Computed values

crystal; system; method; remark; result
solid Al2Ni(acac)4(OiPr)4; molecular crystal, space group Ccce, 2 formula units per primitive cell; r2SCAN-D4//rev-vdW-DF2; "the same calculation in rev-vdW-DF2 missed its lab check on differences between like compounds; melting and decomposition are ignored; this method overstates metal-organics' vapor pressures, on average over tenfold; a very soft mode may overstate the entropy and pressure"; "log10 vapour pressure (Pa) at 25 °C -6.8; log10 vapour pressure (Pa) at 200 °C 3.7; log10 vapour pressure (Pa) at 250 °C 5.3; log10 vapour pressure (Pa) at 300 °C 6.7; sublimation temperature at 1 Torr vapor pressure 435 K"
solid Sr(C14H23)2(thf) (C14H23 has SMILES CC(C)c1cc(C(C)C)c(C(C)C)[cH-]1); molecular solid, space group: C2/c, formula units per primitive cell: 2; PBE0-D4//rev-vdW-DF2; "the same calculation in rev-vdW-DF2 missed its lab check on differences between like compounds; melting and decomposition are ignored; this method overstates metal-organics' vapor pressures, on average over tenfold"; "log10 vapour pressure (Pa) at 25 °C -5.7; log10 vapour pressure (Pa) at 200 °C 3.7; log10 vapour pressure (Pa) at 250 °C 5.2; log10 vapour pressure (Pa) at 300 °C 6.5; sublimation temperature at 1 Torr vapor pressure 430 K"
solid Cu(tfac)2; molecular solid, P-1, 1 f.u. per primitive cell; r2SCAN+rVV10//rev-vdW-DF2; "the same calculation in rev-vdW-DF2 missed its lab check on differences between like compounds; melting and decomposition are ignored; a very soft mode may overstate the entropy and pressure"; "log10 vapour pressure (Pa) at 125 °C -0.5; log10 vapour pressure (Pa) at 175 °C 1.6"
solid Os(C5H4Br)(C5H5) (C5H4Br has SMILES Brc1ccc[cH-]1); molecular crystal, space group P21/m, Z = 2 in the primitive cell, hypothetical structure based on the Ru analogue; PBE0-D4//rev-vdW-DF2; "the same calculation in rev-vdW-DF2 missed its lab check on differences between like compounds; melting and decomposition are ignored; this method overstates metal-organics' vapor pressures, on average over tenfold"; "log10 vapour pressure (Pa) at 25 °C 0.0; log10 vapour pressure (Pa) at 50 °C 1.2; log10 vapour pressure (Pa) at 100 °C 3.2; log10 vapour pressure (Pa) at 150 °C 4.6; sublimation temperature at 1 Torr vapor pressure 344 K"
solid Fe(C13H9)(C5H5) (C13H9 has SMILES c1ccc2c(c1)cc1cccc[c-]12); molecular crystal, space group Cmc21, 2 formula units per primitive cell; r2SCAN+rVV10//rev-vdW-DF2; "the same calculation in rev-vdW-DF2 missed its lab check on differences between like compounds; melting and decomposition are ignored; a very soft mode may overstate the entropy and pressure"; "log10 vapour pressure (Pa) at 25 °C -3.2; log10 vapour pressure (Pa) at 75 °C -0.4; log10 vapour pressure (Pa) at 125 °C 1.6; log10 vapour pressure (Pa) at 175 °C 3.2; sublimation temperature at 1 Torr vapor pressure 413 K"
solid Gd(C5HMe4)3 (C5HMe4 has SMILES Cc1c(C)c(C)[cH-]c1C); molecular crystal, space group R-3, Z = 2 in the primitive cell, hypothetical structure based on the Y analogue; rev-vdW-DF2; "this method missed its lab check on differences between like compounds; melting and decomposition are ignored; this method overstates metal-organics' vapor pressures, on average over tenfold; this functional's sublimation energies depend on the pseudopotentials"; "log10 vapour pressure (Pa) at 25 °C -8.8; log10 vapour pressure (Pa) at 200 °C 0.8; log10 vapour pressure (Pa) at 250 °C 2.4; log10 vapour pressure (Pa) at 300 °C 3.6; sublimation temperature at 1 Torr vapor pressure 515 K"
solid Re(C5HMe4)O3 (C5HMe4 has SMILES Cc1c(C)c(C)[cH-]c1C); molecular crystal, space group P21/c; r2SCAN+rVV10//rev-vdW-DF2; "the same calculation in rev-vdW-DF2 missed its lab check on differences between like compounds; melting and decomposition are ignored"; "log10 vapour pressure (Pa) at 25 °C -6.3; log10 vapour pressure (Pa) at 125 °C -0.6; log10 vapour pressure (Pa) at 175 °C 1.3; log10 vapour pressure (Pa) at 225 °C 2.7; sublimation temperature at 1 Torr vapor pressure 476 K"
solid Ga2(tmeda)(Me)6; molecular crystal, space group P21/c, 2 formula units per primitive cell; PBE0-D4//rev-vdW-DF2; "the same calculation in rev-vdW-DF2 missed its lab check on differences between like compounds; melting and decomposition are ignored; this method overstates metal-organics' vapor pressures, on average over tenfold; a very soft mode may overstate the entropy and pressure"; "log10 vapour pressure (Pa) at 25 °C -0.7; log10 vapour pressure (Pa) at 50 °C 0.7"
crystalline Os3(CO)10ClH; molecular solid, space group: P-1, formula units per primitive cell: 2; PBE0-D4//rev-vdW-DF2; "the same calculation in rev-vdW-DF2 missed its lab check on differences between like compounds; melting and decomposition are ignored; this method overstates metal-organics' vapor pressures, on average over tenfold"; "log10 vapour pressure (Pa) at 0 °C -2.6; log10 vapour pressure (Pa) at 25 °C -0.8; log10 vapour pressure (Pa) at 50 °C 0.6; log10 vapour pressure (Pa) at 100 °C 3.0; sublimation temperature at 1 Torr vapor pressure 354 K"
solid Fe2(C4H8Se2)(CO)6 (C4H8Se2 has SMILES CC(C[Se-])C[Se-]); crystalline molecular solid, Pnma symmetry, primitive-cell Z = 4; rev-vdW-DF2; "this method missed its lab check on differences between like compounds; melting and decomposition are ignored; this method overstates metal-organics' vapor pressures, on average over tenfold; this functional's sublimation energies depend on the pseudopotentials"; "log10 vapour pressure (Pa) at 25 °C -1.0; log10 vapour pressure (Pa) at 50 °C 0.4; log10 vapour pressure (Pa) at 100 °C 2.6; log10 vapour pressure (Pa) at 150 °C 4.2; sublimation temperature at 1 Torr vapor pressure 362 K"
solid Ni(C9H21Si2)2 (C9H21Si2 has SMILES C[Si](C)(C)C=C[CH-][Si](C)(C)C); molecular crystal, space group P-1; PBE0-D4//rev-vdW-DF2; "the same calculation in rev-vdW-DF2 missed its lab check on differences between like compounds; melting and decomposition are ignored; this method overstates metal-organics' vapor pressures, on average over tenfold"; "log10 vapour pressure (Pa) at 25 °C -1.5; log10 vapour pressure (Pa) at 100 °C 2.3; log10 vapour pressure (Pa) at 150 °C 4.0; log10 vapour pressure (Pa) at 200 °C 5.4; sublimation temperature at 1 Torr vapor pressure 370 K"
solid Pd(C12H28NP2Te2)2 (C12H28NP2Te2 has SMILES CC(C)P(=[Te])(N=P([Te-])(C(C)C)C(C)C)C(C)C); molecular solid, P-1, 1 f.u. per primitive cell; r2SCAN-D4//rev-vdW-DF2; "the same calculation in rev-vdW-DF2 missed its lab check on differences between like compounds; melting and decomposition are ignored; this method overstates metal-organics' vapor pressures, on average over tenfold; a very soft mode may overstate the entropy and pressure"; "log10 vapour pressure (Pa) at 25 °C -14.2; log10 vapour pressure (Pa) at 350 °C 3.6; log10 vapour pressure (Pa) at 400 °C 4.8; log10 vapour pressure (Pa) at 450 °C 5.8; sublimation temperature at 1 Torr vapor pressure 571 K"
solid Hf(C8H13O3)4 (C8H13O3 has SMILES CC([O-])=CC(=O)OC(C)(C)C); molecular crystal, space group I41/a, Z = 2 in the primitive cell, hypothetical structure based on the Zr analogue; r2SCAN-D4//rev-vdW-DF2; "the same calculation in rev-vdW-DF2 missed its lab check on differences between like compounds; melting and decomposition are ignored; this method overstates metal-organics' vapor pressures, on average over tenfold; a very soft mode may overstate the entropy and pressure"; "log10 vapour pressure (Pa) at 25 °C -8.4; log10 vapour pressure (Pa) at 200 °C 2.6; log10 vapour pressure (Pa) at 300 °C 5.8"
solid Ti2(C8H14NO2)2(OiPr)6 (C8H14NO2 has SMILES COCCN=C(C)C=C(C)[O-]); molecular crystal, space group P-1, 1 formula unit per primitive cell, hypothetical packing copied from the Zr analogue; r2SCAN-D4//rev-vdW-DF2; "the same calculation in rev-vdW-DF2 missed its lab check on differences between like compounds; melting and decomposition are ignored; this method overstates metal-organics' vapor pressures, on average over tenfold; a very soft mode may overstate the entropy and pressure"; "log10 vapour pressure (Pa) at 0 °C 0.1; log10 vapour pressure (Pa) at 25 °C 2.0; log10 vapour pressure (Pa) at 50 °C 3.6; log10 vapour pressure (Pa) at 100 °C 6.2; sublimation temperature at 1 Torr vapor pressure 300 K"
solid Al2(NHtBu)2(NMe2)4; molecular crystal, space group P21/c, 2 formula units per primitive cell; PBE0-D4//rev-vdW-DF2; "the same calculation in rev-vdW-DF2 missed its lab check on differences between like compounds; melting and decomposition are ignored; this method overstates metal-organics' vapor pressures, on average over tenfold"; "log10 vapour pressure (Pa) at 25 °C -0.6; log10 vapour pressure (Pa) at 125 °C 4.0; log10 vapour pressure (Pa) at 175 °C 5.5; log10 vapour pressure (Pa) at 225 °C 6.7; sublimation temperature at 1 Torr vapor pressure 350 K"
solid Mo(C9H14N2)(CO)5 (C9H14N2 has SMILES C=CCN1[C-]=[N+](CC=C)CC1); molecular crystal, space group P21/c, Z = 4 in the primitive cell, hypothetical structure based on the W analogue; r2SCAN-D4//rev-vdW-DF2; "the same calculation in rev-vdW-DF2 missed its lab check on differences between like compounds; melting and decomposition are ignored; this method overstates metal-organics' vapor pressures, on average over tenfold"; "log10 vapour pressure (Pa) at 25 °C -1.3; log10 vapour pressure (Pa) at 50 °C 0.2; log10 vapour pressure (Pa) at 100 °C 2.7; log10 vapour pressure (Pa) at 150 °C 4.6; sublimation temperature at 1 Torr vapor pressure 360 K"
solid Al2(C7H17N2O)2(Me)4 (C7H17N2O has SMILES CN(C)CC([O-])CN(C)C); molecular crystal, P-1 symmetry, 1 formula unit per primitive cell, putative structure isotypic with the In analogue, ordered stand-in for a disordered structure; r2SCAN-D4//rev-vdW-DF2; "the same calculation in rev-vdW-DF2 missed its lab check on differences between like compounds; melting and decomposition are ignored; this method overstates metal-organics' vapor pressures, on average over tenfold"; "log10 vapour pressure (Pa) at 25 °C -0.9; log10 vapour pressure (Pa) at 75 °C 1.9; log10 vapour pressure (Pa) at 125 °C 4.0; log10 vapour pressure (Pa) at 175 °C 5.6; sublimation temperature at 1 Torr vapor pressure 353 K"
solid Ti2(iPr-amd)2Cl6; molecular solid, space group: P21/c, formula units per primitive cell: 2; r2SCAN+rVV10//rev-vdW-DF2; "the same calculation in rev-vdW-DF2 missed its lab check on differences between like compounds; melting and decomposition are ignored"; "log10 vapour pressure (Pa) at 25 °C -3.6; log10 vapour pressure (Pa) at 75 °C -0.6; log10 vapour pressure (Pa) at 125 °C 1.7; log10 vapour pressure (Pa) at 175 °C 3.5; sublimation temperature at 1 Torr vapor pressure 409 K"
solid Ag4(C10H17N2)4 (C10H17N2 has SMILES CC1(C)CC2CC(C)(C)[N-]C2=N1); molecular crystal, space group Fddd, 2 formula units per primitive cell, an ordered model of a disordered crystal; r2SCAN-D4//rev-vdW-DF2; "the same calculation in rev-vdW-DF2 missed its lab check on differences between like compounds; melting and decomposition are ignored; this method overstates metal-organics' vapor pressures, on average over tenfold"; "log10 vapour pressure (Pa) at 25 °C -13.1; log10 vapour pressure (Pa) at 275 °C 2.3; log10 vapour pressure (Pa) at 325 °C 3.9; log10 vapour pressure (Pa) at 375 °C 5.1; sublimation temperature at 1 Torr vapor pressure 542 K"
solid In2(C4H11OSi)2(CH2SiMe3)4 (C4H11OSi has SMILES C[Si](C)(C)C[O-], CH2SiMe3 has SMILES C[Si](C)(C)[CH2-]); molecular crystal, space group P-1, Z = 2 in the primitive cell, hypothetical structure based on the Ga analogue; r2SCAN+rVV10//rev-vdW-DF2; "the same calculation in rev-vdW-DF2 missed its lab check on differences between like compounds; melting and decomposition are ignored; a very soft mode may overstate the entropy and pressure"; "log10 vapour pressure (Pa) at 25 °C -6.7; log10 vapour pressure (Pa) at 125 °C 0.3; log10 vapour pressure (Pa) at 175 °C 2.6; log10 vapour pressure (Pa) at 225 °C 4.4; sublimation temperature at 1 Torr vapor pressure 437 K"
solid Sn3(Me)6S3; molecular solid, space group: P21/c, formula units per primitive cell: 8; r2SCAN-D4//rev-vdW-DF2; "the same calculation in rev-vdW-DF2 missed its lab check on differences between like compounds; melting and decomposition are ignored; this method overstates metal-organics' vapor pressures, on average over tenfold"; "log10 vapour pressure (Pa) at 25 °C -0.9; log10 vapour pressure (Pa) at 75 °C 1.7; log10 vapour pressure (Pa) at 125 °C 3.6; log10 vapour pressure (Pa) at 175 °C 5.0; sublimation temperature at 1 Torr vapor pressure 359 K"
solid Os(C6H8)(C6H6) (C6H8 has SMILES C1=CCCC=C1); molecular crystal, space group P212121, Z = 4 per primitive cell, hypothetical packing taken from the Ru analogue; r2SCAN-D4//rev-vdW-DF2; "the same calculation in rev-vdW-DF2 missed its lab check on differences between like compounds; melting and decomposition are ignored; this method overstates metal-organics' vapor pressures, on average over tenfold"; "log10 vapour pressure (Pa) at 25 °C 0.4; log10 vapour pressure (Pa) at 50 °C 1.6; log10 vapour pressure (Pa) at 100 °C 3.5; log10 vapour pressure (Pa) at 150 °C 4.9; sublimation temperature at 1 Torr vapor pressure 336 K"
solid Zn4(C5H9O2)4(Et)4 (C5H9O2 has SMILES [O-]CC1CCCO1); molecular crystal, space group I41/a, 2 formula units per primitive cell; r2SCAN+rVV10//rev-vdW-DF2; "the same calculation in rev-vdW-DF2 missed its lab check on differences between like compounds; melting and decomposition are ignored"; "log10 vapour pressure (Pa) at 25 °C -9.9; log10 vapour pressure (Pa) at 175 °C -1.3; log10 vapour pressure (Pa) at 225 °C 0.5; log10 vapour pressure (Pa) at 275 °C 1.9; sublimation temperature at 1 Torr vapor pressure 555 K"